* Co (P63/mmc, hexagonal), unsupported (11-20) film with a thickness of 1.1 nm, made, 9 atomic layers thick, [0001] transport direction, T = 300 K: PBEsol (remark: not checked against measurements; a lower magnetic state may have been missed) ballistic conductance per unit width at E − E_F = -0.2 eV 14.1 G₀/nm, ballistic conductance per unit width at E − E_F = -0.1 eV 15.1 G₀/nm, ballistic conductance per unit width at E − E_F = +0.1 eV 15.8 G₀/nm, ballistic conductance per unit width at E − E_F = +0.2 eV 16.0 G₀/nm
* TiSi (Pnma, orthorhombic), unsupported (100) film with a thickness of 1.95 nm, made, 24-atomic-layer slab, both surfaces Ti-terminated, unrelaxed spacing of 0.86 Å to the subsurface Si layer, T = 300 K, transport along [001]: r²SCAN (remark: not checked against measurements; very sensitive to the Fermi level) ballistic conductance per unit width 4.82 G₀/nm, area-specific ballistic conductance G_bal/A 0.191 ×10¹⁵ S/m², ballistic conductance per area normalized to the bulk value 0.824, σ/σ_bulk in the constant relaxation time approximation with τ = τ_bulk 0.513
* HfSi2 (Cmcm, orthorhombic), unsupported (010) film with a thickness of 3.16 nm, made, 21-atomic-layer slab, both surfaces Si-terminated, unrelaxed spacing of 2.10 Å to the subsurface Hf layer, T = 300 K, transport along [100]: PBEsol + non-self-consistent spin-orbit coupling on rescaled r2SCAN geometries (remark: not checked against measurements) ballistic conductance per unit width 13.9 G₀/nm, area-specific ballistic conductance G_bal/A 0.343 ×10¹⁵ S/m², ballistic conductance per area normalized to the bulk value 0.930, σ/σ_bulk in the constant relaxation time approximation with τ = τ_bulk 0.797
* Ta2Si (I4/mcm, tetragonal), unsupported (101) film with a thickness of 0.78 nm, made, 12-atomic-layer slab, both surfaces Ta-terminated, unrelaxed spacing of 0.34 Å to the subsurface Si layer, T = 300 K, transport along [1-1-1]: r²SCAN (remark: not checked against measurements) ballistic conductance per unit width at E − E_F = -0.2 eV 3.85 G₀/nm, ballistic conductance per unit width at E − E_F = -0.1 eV 4.03 G₀/nm, ballistic conductance per unit width at E − E_F = +0.1 eV 3.67 G₀/nm, ballistic conductance per unit width at E − E_F = +0.2 eV 3.78 G₀/nm
* Pt2Al3 (P-3m1, trigonal), unsupported (10-10) film with a thickness of 0.8 nm, made, 7-atomic-layer slab, Al termination on both surfaces, 300 K, current ∥ [1-210]: r²SCAN (remark: not checked against measurements) ballistic conductance per unit width 2.60 G₀/nm, area-specific ballistic conductance G_bal/A 0.251 ×10¹⁵ S/m², ballistic conductance per area normalized to the bulk value 0.518, σ/σ_bulk in the constant relaxation time approximation with τ = τ_bulk 0.423
* ZrSi2 (Cmcm, orthorhombic), unsupported (110) film with a thickness of 0.48 nm, made, atomic layers: 8, termination: Si on both faces, as-cut spacing to next Si layer: 0.37 Å, temperature: 300 K, transport direction: [001]: r²SCAN (remark: not checked against measurements; partly reconstructed from the ideal cut) ballistic conductance per unit width 3.02 G₀/nm, area-specific ballistic conductance G_bal/A 0.490 ×10¹⁵ S/m², ballistic conductance per area normalized to the bulk value 1.31, σ/σ_bulk in the constant relaxation time approximation with τ = τ_bulk 1.09
* RuSi (Pm-3m, cubic), unsupported (110) film with a thickness of 2.27 nm, made, 11 atomic layers thick, [1-10] transport direction, T = 300 K: PBEsol on rescaled r2SCAN geometries (remark: not checked against measurements) ballistic conductance per unit width 13.3 G₀/nm, area-specific ballistic conductance G_bal/A 0.454 ×10¹⁵ S/m², ballistic conductance per area normalized to the bulk value 1.01, σ/σ_bulk in the constant relaxation time approximation with τ = τ_bulk 0.788
* TiSi2 (Cmcm, orthorhombic), unsupported (001) film with a thickness of 1.78 nm, made, 10 atomic layers thick, [100] transport direction, T = 300 K: r²SCAN (remark: not checked against measurements) ballistic conductance per unit width 6.62 G₀/nm, area-specific ballistic conductance G_bal/A 0.288 ×10¹⁵ S/m², ballistic conductance per area normalized to the bulk value 0.794, σ/σ_bulk in the constant relaxation time approximation with τ = τ_bulk 0.723
* HfN (Fm-3m, cubic), unsupported (111) film with a thickness of 1.69 nm, made, 13-atomic-layer slab, Hf termination on both surfaces, 300 K, current ∥ [1-21]: PBEsol on rescaled r2SCAN geometries (remark: not checked against measurements; functionals differ widely on its moments) ballistic conductance per unit width 18.3 G₀/nm, area-specific ballistic conductance G_bal/A 0.841 ×10¹⁵ S/m², ballistic conductance per area normalized to the bulk value 0.716, σ/σ_bulk in the constant relaxation time approximation with τ = τ_bulk 0.330
* MoP (P-6m2, hexagonal), unsupported (0001) film with a thickness of 3.02 nm, made, 19 atomic layers, Mo-terminated on both sides, ordered H adlayer of 5.5 atoms/nm² on the top surface, T = 300 K, transport along [1-100]: PBEsol on rescaled r2SCAN geometries (remark: not checked against measurements) ballistic conductance per unit width at E − E_F = -0.2 eV 22.7 G₀/nm, ballistic conductance per unit width at E − E_F = -0.1 eV 22.9 G₀/nm, ballistic conductance per unit width at E − E_F = +0.1 eV 22.1 G₀/nm, ballistic conductance per unit width at E − E_F = +0.2 eV 21.0 G₀/nm
* Pt2Si (I4/mmm, tetragonal), unsupported (101) film with a thickness of 1.65 nm, made, 15-atomic-layer slab, both surfaces Pt-terminated, unrelaxed spacing of 0.82 Å to the subsurface Si layer, T = 300 K, transport along [010]: r²SCAN (remark: not checked against measurements) ballistic conductance per unit width at E − E_F = -0.2 eV 9.80 G₀/nm, ballistic conductance per unit width at E − E_F = -0.1 eV 9.81 G₀/nm, ballistic conductance per unit width at E − E_F = +0.1 eV 9.45 G₀/nm, ballistic conductance per unit width at E − E_F = +0.2 eV 9.45 G₀/nm
* NbSi2 (P6222, hexagonal), unsupported (0001) film with a thickness of 1.1 nm, made, 5 atomic layers thick, [11-20] transport direction, T = 300 K: PBEsol + non-self-consistent spin-orbit coupling on rescaled r2SCAN geometries (remark: not checked against measurements) ballistic conductance per unit width at E − E_F = -0.2 eV 7.30 G₀/nm, ballistic conductance per unit width at E − E_F = -0.1 eV 7.58 G₀/nm, ballistic conductance per unit width at E − E_F = +0.1 eV 6.89 G₀/nm, ballistic conductance per unit width at E − E_F = +0.2 eV 6.82 G₀/nm
* Os2Al3 (I4/mmm, tetragonal), unsupported (101) film with a thickness of 0.36 nm, made, atomic layers: 6, termination: Al on both faces, as-cut spacing to next Al layer: 0.59 Å, temperature: 300 K, transport direction: [1-1-1]: PBEsol + non-self-consistent spin-orbit coupling on rescaled r2SCAN geometries (remark: not checked against measurements) ballistic conductance per unit width 1.30 G₀/nm, area-specific ballistic conductance G_bal/A 0.277 ×10¹⁵ S/m², ballistic conductance per area normalized to the bulk value 0.961, σ/σ_bulk in the constant relaxation time approximation with τ = τ_bulk 0.587
* PtAl2 (Fm-3m, cubic), unsupported (110) film with a thickness of 0.83 nm, made, 4 atomic layers thick, [1-10] transport direction, T = 300 K: PBEsol on rescaled r2SCAN geometries (remark: not checked against measurements) ballistic conductance per unit width 7.46 G₀/nm, area-specific ballistic conductance G_bal/A 0.694 ×10¹⁵ S/m², ballistic conductance per area normalized to the bulk value 0.779, σ/σ_bulk in the constant relaxation time approximation with τ = τ_bulk 0.554
* TaN (Fm-3m, cubic), unsupported (100) film with a thickness of 3.08 nm, made, 14 atomic layers thick, [011] transport direction, T = 300 K: PBEsol on rescaled r2SCAN geometries (remark: not checked against measurements; partly reconstructed from the ideal cut) ballistic conductance per unit width at E − E_F = -0.2 eV 56.8 G₀/nm, ballistic conductance per unit width at E − E_F = -0.1 eV 58.8 G₀/nm, ballistic conductance per unit width at E − E_F = +0.1 eV 60.1 G₀/nm, ballistic conductance per unit width at E − E_F = +0.2 eV 60.0 G₀/nm
* Ni2Al3 (P-3m1), free-standing 2.84 nm thick (10-10) film, 25 atomic layers, both faces Al-terminated, 300 K, current along [0001]: PBEsol on rescaled r2SCAN geometries (remark: not checked against measurements) ballistic conductance per unit width 13.6 G₀/nm, area-specific ballistic conductance G_bal/A 0.371 ×10¹⁵ S/m², ballistic conductance per area normalized to the bulk value 0.803, σ/σ_bulk in the constant relaxation time approximation with τ = τ_bulk 0.710
* Cu (Fm-3m), free-standing 1.14 nm thick (110) film, 9 atomic layers, with 5.5 Cl atoms/nm² adsorbed in an ordered layer on the top face, 300 K, current along [1-10]: PBEsol on rescaled r2SCAN geometries (remark: not checked against measurements) ballistic conductance per unit width at E − E_F = -0.2 eV 11.5 G₀/nm, ballistic conductance per unit width at E − E_F = -0.1 eV 12.6 G₀/nm, ballistic conductance per unit width at E − E_F = +0.1 eV 12.7 G₀/nm, ballistic conductance per unit width at E − E_F = +0.2 eV 11.6 G₀/nm
* W (Im-3m, cubic), unsupported (110) film with a thickness of 1.12 nm, made, 5 atomic planes, ordered array of 7 H adatoms per nm² on the upper surface, at 300 K, current flow in the [1-1-1] direction: PBEsol + non-self-consistent spin-orbit coupling on rescaled r2SCAN geometries (remark: not checked against measurements) ballistic conductance per unit width 14.0 G₀/nm, area-specific ballistic conductance G_bal/A 0.970 ×10¹⁵ S/m², ballistic conductance per area normalized to the bulk value 1.12, σ/σ_bulk in the constant relaxation time approximation with τ = τ_bulk 0.759, G_bal/G_bal,clean along the same crystal direction 0.865
* Ag (Fm-3m, cubic), unsupported (111) film with a thickness of 1.19 nm, made, 5 atomic planes, ordered array of 6.9 Cl adatoms per nm² on the upper surface, at 300 K, current flow in the [1-21] direction: r²SCAN (remark: not checked against measurements; the adsorbed atoms are so close that they probably repel and overlap) ballistic conductance per unit width at E − E_F = -0.2 eV 12.1 G₀/nm, ballistic conductance per unit width at E − E_F = -0.1 eV 11.6 G₀/nm, ballistic conductance per unit width at E − E_F = +0.1 eV 11.0 G₀/nm, ballistic conductance per unit width at E − E_F = +0.2 eV 10.3 G₀/nm
* Re (P63/mmc, hexagonal), unsupported (10-11) film with a thickness of 0.63 nm, made, conduction along [11-2-3] at 300 K, 6 layers of atoms, each face ending in Re and cut 0.35 Å above the layer beneath: PBEsol on rescaled r2SCAN geometries (remark: not checked against measurements) ballistic conductance per unit width 7.53 G₀/nm, area-specific ballistic conductance G_bal/A 0.926 ×10¹⁵ S/m², ballistic conductance per area normalized to the bulk value 0.650, σ/σ_bulk in the constant relaxation time approximation with τ = τ_bulk 0.293
* Al2Sc (Fd-3m, cubic), unsupported (111) film with a thickness of 2.84 nm, made, 25-atomic-layer slab, both surfaces Al-terminated, unrelaxed spacing of 1.64 Å to the subsurface Sc layer, T = 300 K, transport along [10-1]: PBEsol on rescaled r2SCAN geometries (remark: not checked against measurements) ballistic conductance per unit width 15.6 G₀/nm, area-specific ballistic conductance G_bal/A 0.429 ×10¹⁵ S/m², ballistic conductance per area normalized to the bulk value 0.787, σ/σ_bulk in the constant relaxation time approximation with τ = τ_bulk 0.633
* TiAl (P4/mmm, tetragonal), unsupported (111) film with a thickness of 1.85 nm, made, slab of 8 atomic layers, T = 300 K, current in the [11-2] direction, Miller indices based on the 4-atom cell: r²SCAN (remark: not checked against measurements; a lower magnetic state may have been missed; magnetic here, unlike the bulk, perhaps spuriously; functionals differ widely on its moments) ballistic conductance per unit width 11.0 G₀/nm, area-specific ballistic conductance G_bal/A 0.461 ×10¹⁵ S/m², ballistic conductance per area normalized to the bulk value 0.580, σ/σ_bulk in the constant relaxation time approximation with τ = τ_bulk 0.451, majority-spin fraction of the ballistic conductance 53 %
* Ru2Al3 (I4/mmm, tetragonal), unsupported (110) film with a thickness of 1.09 nm, made, 5 atomic layers thick, [1-10] transport direction, T = 300 K: PBEsol + non-self-consistent spin-orbit coupling on rescaled r2SCAN geometries (remark: not checked against measurements) ballistic conductance per unit width at E − E_F = -0.2 eV 7.35 G₀/nm, ballistic conductance per unit width at E − E_F = -0.1 eV 6.00 G₀/nm, ballistic conductance per unit width at E − E_F = +0.1 eV 5.61 G₀/nm, ballistic conductance per unit width at E − E_F = +0.2 eV 4.82 G₀/nm
* Pd2Al3 (P-3m1, trigonal), unsupported (11-20) film with a thickness of 0.84 nm, made, 4 atomic layers thick, [1-100] transport direction, T = 300 K: PBEsol on rescaled r2SCAN geometries (remark: not checked against measurements) ballistic conductance per unit width 6.78 G₀/nm, area-specific ballistic conductance G_bal/A 0.624 ×10¹⁵ S/m², ballistic conductance per area normalized to the bulk value 1.09, σ/σ_bulk in the constant relaxation time approximation with τ = τ_bulk 0.721
* Cu3Al (Pmmn, orthorhombic), unsupported (100) film with a thickness of 1.47 nm, made, [001] transport at 300 K, 7 atomic layers, axes labelled so that a is shorter than b: r²SCAN (remark: not checked against measurements) ballistic conductance per unit width 16.6 G₀/nm, area-specific ballistic conductance G_bal/A 0.876 ×10¹⁵ S/m², ballistic conductance per area normalized to the bulk value 0.928, σ/σ_bulk in the constant relaxation time approximation with τ = τ_bulk 0.850
* CoSi (P213, cubic), unsupported (110) film with a thickness of 0.62 nm, made, 12-layer slab, both surfaces Si-terminated, cut 0.58 Å above the underlying Co/Si layer, 3.7 O atoms/nm² ordered on the upper surface only, T = 300 K, transport along [1-10]: r²SCAN (remark: not checked against measurements; magnetic here, unlike the bulk, perhaps spuriously; functionals differ widely on its moments) ballistic conductance per unit width at E − E_F = -0.2 eV 2.25 G₀/nm, ballistic conductance per unit width at E − E_F = -0.1 eV 1.31 G₀/nm, ballistic conductance per unit width at E − E_F = +0.1 eV 0.810 G₀/nm, ballistic conductance per unit width at E − E_F = +0.2 eV 1.59 G₀/nm
* NiSi (Pnma, orthorhombic), unsupported (010) film with a thickness of 3 nm, made, 18 atomic planes, ordered array of 3.5 H adatoms per nm² on the upper surface, at 300 K, current flow in the [100] direction: RPBE on rescaled r2SCAN geometries (remark: not checked against measurements) ballistic conductance per unit width at E − E_F = -0.2 eV 18.0 G₀/nm, ballistic conductance per unit width at E − E_F = -0.1 eV 18.3 G₀/nm, ballistic conductance per unit width at E − E_F = +0.1 eV 20.7 G₀/nm, ballistic conductance per unit width at E − E_F = +0.2 eV 21.9 G₀/nm
* Nb3Al (Pm-3n, cubic), unsupported (110) film with a thickness of 0.64 nm, made, 7-atomic-layer slab, both surfaces Nb-terminated, unrelaxed spacing of 0.92 Å to the subsurface Al layer, T = 300 K, transport along [1-10]: PBEsol on rescaled r2SCAN geometries (remark: not checked against measurements) ballistic conductance per unit width 4.07 G₀/nm, area-specific ballistic conductance G_bal/A 0.494 ×10¹⁵ S/m², ballistic conductance per area normalized to the bulk value 0.497, σ/σ_bulk in the constant relaxation time approximation with τ = τ_bulk 0.522
* AuAl2 (Fm-3m, cubic), unsupported (111) film with a thickness of 3.12 nm, made, 27-atomic-layer slab, both surfaces Al-terminated, unrelaxed spacing of 0.87 Å to the subsurface Au layer, T = 300 K, transport along [10-1]: PBEsol on rescaled r2SCAN geometries (remark: not checked against measurements) ballistic conductance per unit width at E − E_F = -0.2 eV 23.5 G₀/nm, ballistic conductance per unit width at E − E_F = -0.1 eV 22.3 G₀/nm, ballistic conductance per unit width at E − E_F = +0.1 eV 22.3 G₀/nm, ballistic conductance per unit width at E − E_F = +0.2 eV 21.8 G₀/nm
* Au (Fm-3m), free-standing 1.19 nm thick (111) film, 5 atomic layers, with 6.8 N atoms/nm² adsorbed in an ordered layer on the top face, 300 K, current along [10-1]: PBEsol + non-self-consistent spin-orbit coupling on rescaled r2SCAN geometries (remark: not checked against measurements) ballistic conductance per unit width 8.04 G₀/nm, area-specific ballistic conductance G_bal/A 0.528 ×10¹⁵ S/m², ballistic conductance per area normalized to the bulk value 0.577, σ/σ_bulk in the constant relaxation time approximation with τ = τ_bulk 0.396, G_bal/G_bal,clean along the same crystal direction 0.558
* NbAs (I41md, tetragonal), unsupported (112) film with a thickness of 1.13 nm, made, asymmetric slab of 10 atomic layers, ordered H adlayer of 3.2 atoms/nm² on the Nb-terminated top surface, T = 300 K, transport along [11-1]: RPBE on rescaled r2SCAN geometries (remark: not checked against measurements; functionals differ widely on its moments; a lower magnetic state may have been missed) ballistic conductance per unit width 2.85 G₀/nm, area-specific ballistic conductance G_bal/A 0.194 ×10¹⁵ S/m², ballistic conductance per area normalized to the bulk value 6.07, σ/σ_bulk in the constant relaxation time approximation with τ = τ_bulk 3.18, majority-spin fraction of the ballistic conductance 58 %, G_bal/G_bal,clean along the same crystal direction 0.859
* PtSi (Pnma, orthorhombic), unsupported (100) film with a thickness of 1.68 nm, made, 24-atomic-layer slab, both surfaces Si-terminated, unrelaxed spacing of 0.96 Å to the subsurface Pt layer, T = 300 K, transport along [010]: RPBE on rescaled r2SCAN geometries (remark: not checked against measurements) ballistic conductance per unit width 7.55 G₀/nm, area-specific ballistic conductance G_bal/A 0.344 ×10¹⁵ S/m², ballistic conductance per area normalized to the bulk value 0.808, σ/σ_bulk in the constant relaxation time approximation with τ = τ_bulk 0.659